Simulation summary

Task: estimate the vdW-DF2 result for a neutral La-on-Ga antisite in La2Cu3Ga (Fmmm) (36-atom cell).
Answer: density of states within about 0.4 eV of the Fermi level 0.887 states/eV per atom

Q: What does DFT-HSE06 give for a neutral Hf-on-Al antisite defect in rhombohedral Hf2Al2Ti2C5 (R-3m) (33-atom cell)?
A: The density of states within about 0.4 eV of the Fermi level is 0.242 states/eV per atom.

Task: estimate the r2SCAN+SOC result for In incorporated on the Zn sublattice in monoclinic Zn4Cu8Ca (C2/m) (1 in 8).
Answer: density of states within about 0.4 eV of the Fermi level 0.338 states/eV per atom

Task: estimate the optPBE-vdW result for orthorhombic SnAuSb (Pbca).
Answer: density of states within about 0.4 eV of the Fermi level 0.313 states/eV per atom

Q: What does DFT-PBEsol give for Pt incorporated on the Rh sublattice (4-fold site) in tetragonal Al4CuRh3La2 (P-4m2) (1 in 12)?
A: The density of states within about 0.4 eV of the Fermi level is 0.734 states/eV per atom.

Task: estimate the HSEsol result for monoclinic WNbS2Te2 (Cm).
Answer: density of states within about 0.4 eV of the Fermi level 0.423 states/eV per atom

Task: estimate the HISS result for In incorporated on the Mg sublattice in rhombohedral Sn2Cu2Mg2Sr (R-3m) (1 in 8) (remark: doubtful: this method may have relaxed the cell to another structure than the given one).
Answer: density of states within about 0.4 eV of the Fermi level 0.181 states/eV per atom

Task: estimate the DFT-r2SCAN result for a neutral Pt-on-Y antisite (next to 6 S) in Y5PtS4 (I4/mmm) (30-atom cell).
Answer: density of states within about 0.4 eV of the Fermi level 0.463 states/eV per atom